compound; symmetry; system; method; remark; result
tetragonal TiMg; P4/nmm, No. 129; -; HSE06; without LO-TO splitting; maximum zone-center phonon frequency (no LO-TO splitting) 300 cm^-1
TaPtSe3Te; Cm; -3.6% biaxial strain in the (100) plane; r²SCAN+D3(BJ); -; volume 22.7 A^3/atom